First-principles data

Q: What does PBE+D3(BJ) give for CuIn (space group R-3m, no. 166)?
A: The formation enthalpy is 0.20 eV per atom.